First-principles data

| crystal | space group | system | functional | result |
|---|---|---|---|---|
| Sc₃CoC₄ (scandium cobalt carbide) | Immm | (112) surface plane | DFT-r2SCAN | E_vac − E_F 3.3 eV |
| Zr₃GeO | Cmcm | - | DFT-r2SCAN | elastic shear modulus 82 GPa; tensile modulus 211 GPa |
| CuIn₃As₂Se₂ | P4̄m2 | - | DFT-r2SCAN | magnetization M 0.0 Bohr magnetons per atom |
| Zn3PI2Br | Pm | - | r2SCAN+rVV10 | formation enthalpy -0.6 eV/atom |